Calculated properties

| Crystal | Space group | Method | Mean layer spacing [Å] |
|---|---|---|---|
| TaW₂S₄Se₂ | Cm | r2SCAN+D3(BJ) | 6.220 |